First-principles data

LDA gives rhombohedral Ge1 Sc2 Si3 [R-3m, rhombohedral] a density of states within about 0.2 eV of the Fermi energy of 0.800 states/eV per atom.
HLE17 predicts that tetragonal Ta3 V2 [I4/mmm, tetragonal] has a density of states within about 0.2 eV of the Fermi energy of 1.797 states/eV per atom.